Formula	Space group	System	Theory	Remark	N_unpaired (q = +1)	N_unpaired (q = 0)	N_unpaired (q = -1)
cubic CdMg3Te4	#215	interstitial fluorine (F_i), an ordered alloy	r2SCAN+rVV10	a lower state may be missing	0.0	1	0.0